Q: What does r2SCAN give for orthorhombic In2TeS (Ima2, no. 46) (P = 3 GPa)?
A: The maximum distance from Te to its first-shell neighbors is 2.801 Å and the volumetric strain is -9.392 %.